| Crystal | Symmetry | System | Theory | Nuclear quadrupole coupling constant CQ of ⁷³Ge [MHz] | net unpaired spin inside the atomic Voronoi polyhedron [electrons] |
|---|---|---|---|---|---|
| rutile GeO2 | P42/mnm | Pt on Ge's site, charge +1, spin 1/2, about D2h symmetry, nucleus: Ge with 6 O at 1.85 to 1.92 Å, 3.48 Å from the atom with the most spin, mean of 4 alike | PBEsol on HSE06 geometries | 14.1 | -0.001 |